Simulation summary

We ran HSE06 with spin-orbit coupling on Cd2GeS4 (space group I-42m, tetragonal) and found that its excess of the least direct gap over the band gap by HSE06 with spin-orbit coupling is 0.13 eV and its narrowing of HSE06's band gap by spin-orbit coupling is 0.00 eV.
We ran HSE06 with spin-orbit coupling on cadmium beryllium sulfide (CdBeS2) (space group I-42d, tetragonal) and found that its excess of the least direct gap over the band gap by HSE06 with spin-orbit coupling is 0.00 eV and its narrowing of HSE06's band gap by spin-orbit coupling is 0.01 eV.
When cesium magnesium telluride (Cs2Mg2Te3) (space group C2/m, monoclinic) is calculated with HSE06 with spin-orbit coupling, the excess of the least direct gap over the band gap by HSE06 with spin-orbit coupling is 0.05 eV and the narrowing of HSE06's band gap by spin-orbit coupling is 0.09 eV.
We ran HSE06 with spin-orbit coupling on magnesium cadmium telluride (MgCd2Te3) (space group Cc, monoclinic) and found that its excess of the least direct gap over the band gap by HSE06 with spin-orbit coupling is 0.00 eV and its narrowing of HSE06's band gap by spin-orbit coupling is 0.29 eV.
When Ag3AsSe4 (space group Pmn21, orthorhombic) is calculated with HSE06 with spin-orbit coupling, the excess of the least direct gap over the band gap by HSE06 with spin-orbit coupling is 0.02 eV and the narrowing of HSE06's band gap by spin-orbit coupling is 0.00 eV.
When germanium(II) fluoride (space group P212121, orthorhombic) is calculated with HSE06 with spin-orbit coupling, the excess of the least direct gap over the band gap by HSE06 with spin-orbit coupling is 0.37 eV and the narrowing of HSE06's band gap by spin-orbit coupling is 0.03 eV.
When CdSiAsP (space group I212121) is calculated with HSE06 with spin-orbit coupling, the excess of the least direct gap over the band gap by HSE06 with spin-orbit coupling is 0.00 eV and the narrowing of HSE06's band gap by spin-orbit coupling is 0.03 eV.
We ran HSE06 with spin-orbit coupling on defect chalcopyrite mercury indium selenide and found that its excess of the least direct gap over the band gap by HSE06 with spin-orbit coupling is 0.00 eV and its narrowing of HSE06's band gap by spin-orbit coupling is 0.14 eV.
We ran HSE06 with spin-orbit coupling on Ge2TeSe (space group P21/m) and found that its excess of the least direct gap over the band gap by HSE06 with spin-orbit coupling is 0.00 eV and its narrowing of HSE06's band gap by spin-orbit coupling is 0.01 eV.
When LiNaGeF6 (space group P312, trigonal) is calculated with HSE06 with spin-orbit coupling, the excess of the least direct gap over the band gap by HSE06 with spin-orbit coupling is 0.15 eV and the narrowing of HSE06's band gap by spin-orbit coupling is 0.00 eV.
When chalcopyrite lithium gallium ditelluride is calculated with HSE06 with spin-orbit coupling, the excess of the least direct gap over the band gap by HSE06 with spin-orbit coupling is 0.13 eV and the narrowing of HSE06's band gap by spin-orbit coupling is 0.29 eV.
We ran HSE06 with spin-orbit coupling on wurtz-stannite CdAg2SiS4 and found that its excess of the least direct gap over the band gap by HSE06 with spin-orbit coupling is 0.00 eV and its narrowing of HSE06's band gap by spin-orbit coupling is 0.01 eV.
We ran HSE06 with spin-orbit coupling on KLiGeF6 (space group P312) and found that its excess of the least direct gap over the band gap by HSE06 with spin-orbit coupling is 0.05 eV and its narrowing of HSE06's band gap by spin-orbit coupling is 0.01 eV.
When CsSb2S4 (space group P-1, triclinic) is calculated with HSE06 with spin-orbit coupling, the excess of the least direct gap over the band gap by HSE06 with spin-orbit coupling is 0.39 eV and the narrowing of HSE06's band gap by spin-orbit coupling is 0.01 eV.
We ran HSE06 with spin-orbit coupling on LiKSi2O5 (space group P21, monoclinic) and found that its excess of the least direct gap over the band gap by HSE06 with spin-orbit coupling is 0.08 eV and its narrowing of HSE06's band gap by spin-orbit coupling is 0.00 eV.
We ran HSE06 with spin-orbit coupling on chalcopyrite silver gallium ditelluride and found that its excess of the least direct gap over the band gap by HSE06 with spin-orbit coupling is 0.00 eV and its narrowing of HSE06's band gap by spin-orbit coupling is 0.23 eV.